crystal & symmetry & case & method & result \\
\hline
Co2GaGe2 & C2/c & - & r2SCAN meta-GGA & gallium electric field gradient (Vzz) 15.5 ×10²¹ V/m²; Ga quadrupolar asymmetry parameter ηQ 0.40; Ga NQCC (absolute value) 64.3 MHz; Ga NQR frequency ν_NQR (highest line) 33.0 MHz; germanium electric field gradient (Vzz) -15.1 ×10²¹ V/m²; Ge quadrupolar asymmetry parameter ηQ 0.16 \\
Al4RuNi3 & #123 & - & r2SCAN meta-GGA & absorption cross section per particle volume (C_abs/V) for a small sphere immersed in water, 400 to 700 nm 23 μm²/μm³; absorption cross section per particle volume (C_abs/V) for a small sphere immersed in water, 700 to 1350 nm 7.3 μm²/μm³ \\
CdGdRbTe3 & #63 & - & r²SCAN+rVV10 shifted to the HSE06 gap & long-wavelength index of refraction 2.55; electronic dielectric constant 6.50; refractive index at a wavelength of 589 nm 2.84; long-wavelength birefringence 0.143; birefringence (λ = 589 nm) 0.237; lowest photon energy with direct absorption coefficient α_dir ≥ 1 μm⁻¹ 2.47 eV \\
ErMnO3 (erbium manganite) & #185 & - & r²SCAN+U & average Bader volume of Er 12.1 Å³; average Bader volume of Mn 9.2 Å³; average Bader volume of O 13.1 Å³ \\
Ir3ErB2 & #191 & - & r2SCAN meta-GGA & elastic modulus c11 482 GPa; elastic modulus c12 134 GPa; elastic modulus c13 208 GPa; elastic modulus c33 358 GPa; elastic modulus c44 138 GPa \\
Ga3Cr4Sc2N3 & #15 & - & r2SCAN meta-GGA & splitting between the top valence band and the next same-spin band 0.20 eV \\
YNbB3 & P21/m & - & r2SCAN meta-GGA & average partial charge on yttrium by Bader partitioning 1.50 e; average partial charge on niobium by Bader partitioning 1.14 e; average partial charge on boron by Bader partitioning -0.88 e \\
Pt4Mn & #12 & - & r2SCAN meta-GGA & density of electronic states at εF 0.82 per eV per atom \\
TiBi3K3S8 & #166 & - & HSE06 hybrid DFT & calculated energy band gap 2.01 eV \\
FeSr2O3I & #129 & - & HSE06 hybrid DFT & calculated energy band gap 3.34 eV \\
IrNiScSi2 & #119 & 193Ir Mössbauer parameters & r2SCAN meta-GGA & δIS (Ir, rel. to Ir metal) 0.41 mm/s \\
In3Se & #166 & - & r²SCAN+rVV10 & absorption cross section per particle volume (C_abs/V) for a small sphere immersed in water, 400 to 700 nm 12 μm²/μm³; absorption cross section per particle volume (C_abs/V) for a small sphere immersed in water, 700 to 1350 nm 4.2 μm²/μm³ \\
NiPd12Pt3 & P4/mmm & - & r2SCAN meta-GGA & local magnetic moment on Ni 1.16 μ_B \\
MnNi4Pd & F-43m & - & r2SCAN meta-GGA & average Bader volume of Mn 11.0 Å³; average Bader volume of Ni 11.2 Å³; average Bader volume of Pd 16.2 Å³ \\
Lu2Mo3O12 (lutetium molybdate) & #113 & - & r²SCAN shifted to the HSE06 gap & refractive index perpendicular to the c axis at 589 nm 1.98; refractive index along the c axis at 589 nm 2.01 \\
Zr2MnNa5F15 & #63 & - & r²SCAN+U & site-averaged Mn spin moment (incl. induced contributions) 5 μ_B \\
Rb2KInSb2 & Ibam & - & r²SCAN+rVV10 & distance between the nearest indium and antimony atoms 2.92 angstrom; distance between the nearest potassium and antimony atoms 3.45 angstrom; distance between the nearest rubidium and antimony atoms 3.65 angstrom \\
Pd7SnSe2 & I4/mmm & - & r2SCAN meta-GGA & maximum ρλ over the transport axes 22.7 ×10⁻¹⁶ Ω m² \\
Mg2CoRuSb2 & Ibam & - & r2SCAN meta-GGA & Sb 5p orbital occupancy per atom 4.0; centre of gravity of the occupied Sb 5p states with respect to the Fermi energy -3.78 eV \\
Mo2TlCsO8 & #164 & - & r2SCAN meta-GGA & energy above the ground-state hull 10 meV per atom; cohesive energy Ec 4.96 eV atom⁻¹; crystallographic density Dx 4.34 g/cc; formation energy per atom including spin-orbit coupling -1.884 eV atom⁻¹ \\
VAl2La3O9 & #12 & - & r²SCAN+U & electron effective mass along [010] 1.0 m₀; effective electron mass at 20° to the [101] direction 3.2 m₀ \\
Zn5La6 & #71 & - & r2SCAN meta-GGA & absorption cross section per particle volume (C_abs/V) for a small sphere immersed in water, 400 to 700 nm 20 μm²/μm³; absorption cross section per particle volume (C_abs/V) for a small sphere immersed in water, 700 to 1350 nm 5.2 μm²/μm³ \\
Cs2ZrF6 (caesium hexafluorozirconate) & #164 & - & r2SCAN meta-GGA & distance between the nearest zirconium and fluorine atoms 2.02 angstrom; distance between the nearest cesium and fluorine atoms 3.10 angstrom \\
RuCoP4 & #10 & - & r2SCAN meta-GGA & closest P–P contact distance 2.22 angstrom; distance between the nearest cobalt and phosphorus atoms 2.24 angstrom; distance between the nearest ruthenium and phosphorus atoms 2.35 angstrom \\